{"compound": "orthorhombic Zn3PtTi4", "space_group": "#51", "method": "r²SCAN", "absolute local spin moment on Ti including SOC [μ_B]": 0.73}
{"compound": "cubic SnCoFeV", "space_group": "#216", "method": "r²SCAN", "absolute local spin moment on V including SOC [μ_B]": 0.68, "absolute local spin moment on Fe including SOC [μ_B]": 1.89, "absolute local spin moment on Co including SOC [μ_B]": 1.20, "total spin mag. moment incl. SO coupling [μB per formula unit]": 2.11}